Formula  Symmetry  Functional  Remark  Result
MgSc3O  Pm-3m  r2SCAN  without LO-TO splitting  top optical phonon 412 cm⁻¹
AuGa4AlSb6  P3m1  HISS+SOC  -  density of states within about 0.4 eV of the Fermi level 0.189 states/eV per atom
Sc2RuPd  Fm-3m  TM  -  energy of formation -0.7 eV per atom
Fe2Co3Pd  P4mm  r2SCAN  -  lowest optical phonon at the zone centre (negative if imaginary) 102.6 cm⁻¹